Q: What does SevenNet-0 (machine-learned potential) give for orthorhombic Ba1 Co2 N2 Pd2 Sr3 in Fmmm?
A: The volume is 21.8 Å³ per atom.